We ran DFT (r2SCAN) on a Bi substitutional on Cd (Bi_Cd) in sphalerite-type cadmium telluride (charge +1, atom: Te with 3 Cd at 2.88 Å and 1 Bi at 3.02 Å, 3.0 Å from the defect) and found that its Bader charge of Te (ground state) is -0.57 e and its change in the Bader charge of Te (from the perfect crystal) is 0.03 e. When C-site Te at the (111) ISF in carbon (Fd-3m, cubic) (charge state 0) is calculated with r2SCAN (VASP), the Bader charge of Te (on the site nearest the fault plane) is 1.7 e, the shortest Te-C distance (on the site nearest the fault plane) is 1.907 Å, the displacement of Te off its site (on the site nearest the fault plane) is 0.15 Å, the Bader charge of Te (far from the fault) is 1.7 e, the shortest Te-C distance (far from the fault) is 1.921 Å and the displacement of Te off its site (far from the fault) is 0.23 Å.